r2SCAN+rVV10 gives a neutral Mo-on-W antisite (site 2 of 3) in W3MoS5Te3 [P3m1] (36 atoms per supercell, pure elements as reference) a formation energy of -0.3 eV.
hybrid DFT (HSE06) gives neutral H in an interstitial position in SrY3Zn4 [P4/mmm] (32 atoms per supercell, pure elements as reference) (remark: doubtful: it includes the strain energy of another functional's geometry) a formation energy of -0.3 eV.
PET-OMat-S (machine-learned potential) gives a neutral vacant Ni site (next to 12 Ni) in TaNi7 [Fm-3m] (32-atom simulation cell, Ta-rich chemical potentials) a formation energy of 1.6 eV.
hybrid DFT (HSE06) predicts that a neutral Ni-on-La antisite in La2Ni4AgSi3 [P-4m2] (30 atoms per supercell, pure elements as reference) (remark: doubtful: it includes the strain energy of another functional's geometry) has a formation energy of 3.4 eV.
DFT (r2SCAN) predicts that a neutral vacant Hf site in SrHfB2C2 [P-3m1] (24 atoms per supercell, pure elements as reference) has a formation energy of 1.4 eV.
DFT (r2SCAN) predicts that a neutral vacant Cu site in La2Cu3Al [P63/mmc] (36 atoms per supercell, pure elements as reference) has a formation energy of 1.0 eV.
DFT (LDA) gives a neutral Ga-on-Mg antisite in MgV4GaC2 [P-6m2] (32 atoms per supercell, pure elements as reference) (remark: doubtful: it includes the strain energy of another functional's geometry) a formation energy of -1.0 eV.
SevenNet-0 (machine-learned potential) predicts that a neutral Ag-on-Te antisite (next to 1 Ag and 3 Pt) in Pt3Ag3Te8 [R-3m] (28 atoms per supercell, pure elements as reference) has a formation energy of 0.9 eV.
DFT (PBEsol) predicts that a neutral vacant Sc site (site 3 of 5) in Sc12ZrAl3 [P4/mmm] (32 atoms per supercell, pure elements as reference) has a formation energy of 1.7 eV.
DFT (r2SCAN) predicts that a neutral vacant Si site (5-fold site) in La2Ir4CuSi3 [P-4m2] (30 atoms per supercell, pure elements as reference) has a formation energy of 3.7 eV.
rev-vdW-DF2 predicts that a neutral Ge-on-Hf antisite in Hf2SnGeO8 [P2/m] (24-atom cell, from the pure elements) (remark: doubtful: it includes the strain energy of another functional's geometry) has a formation energy of 6.1 eV.
DFT (PBEsol) predicts that a neutral Y-on-Cu antisite (12-fold site) in YCu3Al2 [Cmmm] (36 atoms per supercell, pure elements as reference) has a formation energy of 2.4 eV.
DFT (r2SCAN) predicts that a neutral vacant Al site (14-fold site) in Ru2CoAgAl4 [R-3m] (32 atoms per supercell, pure elements as reference) has a formation energy of 2.7 eV.
DFT (r2SCAN) gives a neutral vacant K site (7-fold site) in K2CuBr3 [Pnma] (48 atoms per supercell, pure elements as reference) a formation energy of 3.5 eV.
hybrid DFT (HSE06) predicts that a neutral vacant vanadium site in Hf2Ti2VN5 [R-3m] (40 atoms per supercell, pure elements as reference) (remark: doubtful: it includes the strain energy of another functional's geometry) has a formation energy of 1.4 eV.
hybrid DFT (HSE06) predicts that a neutral vacant In site (9-fold site) in Ni3AuIn2 [P-6m2] (36 atoms per supercell, pure elements as reference) (remark: doubtful: it includes the strain energy of another functional's geometry) has a formation energy of 3.0 eV.